{"formula": "5-layer stack of BN in Ab Bc Cb Ac Ca stacking", "case": "stacking sequence read from the bottom up, capital letters denote anions", "xc": "rev-vdW-DF2", "remark": "not checked against measurements", "vertical distance between the adjacent surface atomic planes of layers 1 and 2, counted from the bottom [Å]": 3.273, "vertical distance between the adjacent surface atomic planes of layers 2 and 3, counted from the bottom [Å]": 3.279, "vertical distance between the adjacent surface atomic planes of layers 3 and 4, counted from the bottom [Å]": 3.260, "vertical distance between the adjacent surface atomic planes of layers 4 and 5, counted from the bottom [Å]": 3.284}
{"formula": "5-layer stack of MoS2 in AbA BcB CaC AbA BaB stacking", "case": "stacking sequence read from the bottom up, capital letters denote anions", "xc": "r2SCAN+rVV10", "vertical distance between the adjacent surface atomic planes of layers 1 and 2, counted from the bottom [Å]": 3.100, "vertical distance between the adjacent surface atomic planes of layers 2 and 3, counted from the bottom [Å]": 3.091, "vertical distance between the adjacent surface atomic planes of layers 3 and 4, counted from the bottom [Å]": 3.091, "vertical distance between the adjacent surface atomic planes of layers 4 and 5, counted from the bottom [Å]": 3.118}